Calculated properties

We ran r2SCAN+rVV10 with HSE06 band edges on the rock-salt LiH (100)/cubic GaAs (100) interface and found that its valence-band edge of LiH above that of GaAs is -1.76 eV and its conduction-band edge of LiH above that of GaAs is 0.900 eV.